We ran PBEsol on HSE06 geometries on N on O's site in rutile GeO2 (P42/mnm) (charge +2, spin 1/2, about C1 symmetry, nucleus: Ge with 5 O at 1.83 to 1.91 Å and 1 N at 2.04 Å, 2.04 Å from the atom with the most spin) (remark: this charge is never the stable one) and found that its germanium-73 quadrupole coupling constant (QCC) is 12.9 MHz and its atomic spin population (Voronoi partitioning) is -0.003 electrons.
When germanium substituting for hafnium in ordered Hf0.5Zr0.5O2 (Pc, monoclinic) (polar orthorhombic phase, Hf and Zr in alternate (001) planes, charge +1, spin 1/2, about C1 symmetry, nucleus: Ge with 6 O at 1.89 to 1.98 Å, part of the defect, 1.89 Å from the atom with the most spin) is calculated with DD-PBE0 on HSE06 geometries, the germanium-73 quadrupole coupling constant (QCC) is -15.6 MHz and the atomic spin population (Voronoi partitioning) is -0.012 electrons.
We ran DD-PBE0 on HSE06 geometries on germanium substituting for aluminum in sapphire (Al2O3) (charge 0, spin 1/2, about C3 symmetry, nucleus: Ge with 6 O at 1.97 to 2.12 Å, part of the defect and with the most spin) (remark: this charge is never the stable one) and found that its germanium-73 quadrupole coupling constant (QCC) is -13.5 MHz and its atomic spin population (Voronoi partitioning) is 0.395 electrons.
We ran PBEsol on HSE06 geometries on germanium substituting for nitrogen in GaN (charge +2, spin 3/2, about C3v symmetry, nucleus: Ge with 4 Ga at 2.39 to 2.41 Å, part of the defect and with the most spin) and found that its germanium-73 quadrupole coupling constant (QCC) is -0.09 MHz and its atomic spin population (Voronoi partitioning) is 1.131 electrons.
We ran HSE06 hybrid DFT on germanium substituting for nitrogen in beta-Si3N4 (P63/m, hexagonal) (charge -2, spin 1/2, on the N site with 3 Si at a mean 1.74 Å, about Cs symmetry, nucleus: Ge with 3 Si at 2.19 to 2.22 Å, part of the defect, 2.19 Å from the atom with the most spin) (remark: this charge is never the stable one) and found that its germanium-73 quadrupole coupling constant (QCC) is 52.9 MHz, its quadrupole asymmetry parameter is 0.60, its atomic spin population (Voronoi partitioning) is 0.004 electrons, its l = 0 projected spin population in the atom's PAW sphere is -0.001 electrons, its N_p↑ − N_p↓ in the atom's PAW sphere is -0.003 electrons and its integrated d spin density inside the atomic PAW sphere is 0.002 electrons.